Calculated properties

| Formula | Space group | Functional | Formation energy referenced to the I-4 phases of Hg2SnGeP4 and Hg2SnGeAs4 [meV/atom] |
|---|---|---|---|
| Hg2SnGeAs2P2 | C2 | HSE06 | 7.971 |